CuVO2 [P63/mmc, No. 194] | DFT (PBEsol) | ρ_calc: 6.148 g cm⁻³ | average distance from each atom to its closest neighbor: 1.893 Å | lattice constant a: 2.739 Å | lattice parameter c: 12.18 Å | mean bond length between the V site and its 6 nearest neighbours: 1.972 Å
NbBi2SrO6 [R3, No. 146] | DFT (r2SCAN) | E_f: -2.13 eV atom⁻¹
VSiC2 [P3m1] | DFT (PBEsol) | calculated E_gap: 0.00 eV
Pt3Hf2Si4 [P-3m1, No. 164] | vdW-DF-C09 (remark: doubtful: it includes the strain energy of another functional's geometry) | E_f: -0.54 eV atom⁻¹